Calculations on BaSr2Ti3O9 (Cmmm) with GGA-PBEsol (remark: doubtful) yield a mh* (harmonic average over directions) of 1.101 m0.
Calculations on In2Al2P3As (R3m) ((0001) biaxial strain, ε = -2.4%) with GGA-PBE yield a mh* (harmonic average over directions) of 0.229 m0, a ΔE vs. the undeformed cell of 13.30 meV/atom and an average in-plane stress (tensile positive) of -3.764 GPa.
With TPSS, we obtain for Ba2SnTiO6 (P4/mmm) (-2% biaxial strain in the (001) plane) a mh* (harmonic average over directions) of 1.329 m0.
Calculations on YGa4BN6 (P3m1) with DFT-LDA yield a mh* (harmonic average over directions) of 1.143 m0.